DFT results

crystal & case & theory & remark & result \\
\hline
the reaction Ru(C6H6)(chd)* → Ru(cyclo[CCHCHCHCHCH])(chd)* + H* on Al-terminated RuAl(100) precovered with 1.2 chd per nm² & 1.61 nm² cell, chd: 1,3-cyclohexadiene & harmonic transition-state theory on rev-vdW-DF2 & this method missed its lab check on clean surfaces' barriers; the barrier may be too low, as DFT didn't follow the whole path; may be too fast, as any rise to the separated fragments isn't counted & log10 of the forward rate constant in s⁻¹ at 200 °C 6.2; log10 of the forward rate constant in s⁻¹ at 300 °C 7.1; log10 of the forward rate constant in s⁻¹ at 400 °C 7.8 \\
H transfer from CH₃CH₂OH* to Me-amd* to form HMe-amd* and CH₃CH₂O* on Co(0001) & HMe-amd: N,N'-dimethylacetamidine, Me-amd: N,N'-dimethylacetamidinate & harmonic transition-state theory on r2SCAN+rVV10//rev-vdW-DF2 & the same calculation in rev-vdW-DF2 missed its lab check on barriers & log10 of the forward rate constant in s⁻¹ at 200 °C, per site at unit coverages 11.0; log10 of the forward rate constant in s⁻¹ at 300 °C, per site at unit coverages 11.1; log10 of the forward rate constant in s⁻¹ at 400 °C, per site at unit coverages 11.1; log10 of the reverse rate constant in s⁻¹ at 300 °C, per site at unit coverages 7.9 \\
surface reaction Ru(acac)2(CO)₂* -> Ru(acac)(CO)₂* + acac* on the (0001) surface of Ru precovered with 12.6 Si per nm² & 1.59 nm² cell, acac: acetylacetonate & harmonic transition-state theory on RPBE//rev-vdW-DF2 & the surface itself rearranges; an adsorbed state may be short-lived; the layer has a lower arrangement that the search missed; the search may have missed a lower arrangement of the layer; the path may rise further; only an estimate, as no saddle converged; may be too fast, as any rise to the separated fragments isn't counted; the reactant is unbound in this method, so this means little & log10 of the forward rate constant in s⁻¹ at 200 °C -5.9; log10 of the forward rate constant in s⁻¹ at 300 °C -2.7; log10 of the forward rate constant in s⁻¹ at 400 °C -0.5 \\
dissociation of adsorbed SiHCl₃ into adsorbed SiCl₃ and adsorbed H on Ni-terminated δ-Ni₂Si(100), axes ordered b < a < c, at a PF₃ precoverage of 2.9 nm⁻² & A = 1.05 nm² & harmonic transition-state theory on RPBE//rev-vdW-DF2 & the layer rearranges into a higher form than its reference, and a lower one may exist; an adsorbed state may be short-lived; it may split as it lands; the reactant is unbound in this method, so this means little & log10 of the forward rate constant in s⁻¹ at 200 °C 12.9; log10 of the forward rate constant in s⁻¹ at 300 °C 13.0; log10 of the forward rate constant in s⁻¹ at 400 °C 13.0 \\
the reaction TiCl3* → TiCl2* + Cl* on Si/Ti-terminated Ti5Si3(0001) & - & harmonic transition-state theory on optB88-vdW//rev-vdW-DF2 & the same calculation in rev-vdW-DF2 missed its lab check on barriers; the program warned about an electronic state & log10 of the forward rate constant in s⁻¹ at 200 °C 8.7; log10 of the forward rate constant in s⁻¹ at 300 °C 9.4; log10 of the forward rate constant in s⁻¹ at 400 °C 9.9; log10 of the reverse rate constant in s⁻¹ at 300 °C, per site at unit coverages 5.2 \\
reaction Ir(MeCp)(chd)* + O* → Ir(chd)* + cyclo[C(CH3)(O)CHCHCHCH]* on Ir(111) precovered with 5.0 O per nm² & 1.61 nm² cell, chd: 1,3-cyclohexadiene & harmonic transition-state theory on r2SCAN+rVV10//rev-vdW-DF2 & the same calculation in rev-vdW-DF2 missed its lab check on clean surfaces' barriers; the path may rise further; only an estimate, as no saddle converged; may be too fast, as any rise to the separated fragments isn't counted & log10 of the forward rate constant in s⁻¹ at 200 °C, per site at unit coverages -9.0; log10 of the forward rate constant in s⁻¹ at 300 °C, per site at unit coverages -4.9; log10 of the forward rate constant in s⁻¹ at 400 °C, per site at unit coverages -2.1 \\
the reaction BI3* → BI2* + I* on Mo(321) & - & harmonic transition-state theory on rev-vdW-DF2 & this method missed its lab check on barriers; an adsorbate has partly split; the saddle is mainly another motion than the bond's breaking; a reactant or product has no intact minimum; further bonds break past the saddle & log10 of the forward rate constant in s⁻¹ at 200 °C 10.4; log10 of the forward rate constant in s⁻¹ at 300 °C 10.7; log10 of the forward rate constant in s⁻¹ at 400 °C 11.0 \\
reaction Rh(cod)(Cp)* → Rh(cyclo[CCHCHCHCH])(cod)* + H* on Rh(211) precovered with 7.9 NH per nm² & 1.78 nm² cell, cod: 1,5-cyclooctadiene & harmonic transition-state theory on RPBE//rev-vdW-DF2 & may be too fast, as any rise to the separated fragments isn't counted; the reactant is unbound in this method, so this means little & log10 of the forward rate constant in s⁻¹ at 200 °C 1.9; log10 of the forward rate constant in s⁻¹ at 300 °C 3.8; log10 of the forward rate constant in s⁻¹ at 400 °C 5.1 \\
reaction Zr(MeCp)(CH3)* → Zr(MeCp)* + CH3* on Al-terminated D023-ZrAl3(110) & - & harmonic transition-state theory on RPBE//rev-vdW-DF2 & - & log10 of the forward rate constant in s⁻¹ at 200 °C 9.6; log10 of the forward rate constant in s⁻¹ at 300 °C 10.4; log10 of the forward rate constant in s⁻¹ at 400 °C 10.9; log10 of the reverse rate constant in s⁻¹ at 300 °C, per site at unit coverages 6.2 \\
surface dissociation step HfH(NH)F* + * → HfH(NH)* + F* on Hf/N-terminated HfN(100) & - & harmonic transition-state theory on RPBE//rev-vdW-DF2 & - & log10 of the forward rate constant in s⁻¹ at 200 °C -3.2; log10 of the forward rate constant in s⁻¹ at 300 °C -0.5; log10 of the forward rate constant in s⁻¹ at 400 °C 1.4; log10 of the reverse rate constant in s⁻¹ at 300 °C, per site at unit coverages 4.1 \\
the reaction ScCp3* → ScCp2* + (Cp)* on Al/Sc-terminated Al3Sc(111) precovered with 2.5 (Cp) per nm² & 2.03 nm² cell & harmonic transition-state theory on rev-vdW-DF2 & this method missed its lab check on clean surfaces' barriers; the surface itself rearranges; an adsorbed state may be short-lived; only an estimate, as no saddle converged; may be too fast, as any rise to the separated fragments isn't counted & log10 of the forward rate constant in s⁻¹ at 200 °C 5.7; log10 of the forward rate constant in s⁻¹ at 300 °C 7.1; log10 of the forward rate constant in s⁻¹ at 400 °C 8.0 \\
AlH(CH₃)Cl* → AlHCl* + CH₃* on the Al/Cu-terminated η2-CuAl(001) surface, indexed with b < c < a & - & harmonic transition-state theory on optB88-vdW//rev-vdW-DF2 & the same calculation in rev-vdW-DF2 missed its lab check on barriers & log10 of the forward rate constant in s⁻¹ at 200 °C 5.6; log10 of the forward rate constant in s⁻¹ at 300 °C 6.8; log10 of the forward rate constant in s⁻¹ at 400 °C 7.7; log10 of the reverse rate constant in s⁻¹ at 300 °C, per site at unit coverages 7.2; log₁₀ of the surface reaction probability per collision from the gas phase at 300 °C 0.0 \\